r²SCAN+D3(BJ) run on rhombohedral SnS₂ (stannic sulfide) (#166) finished: mean atomic volume = 23.0 Å3/atom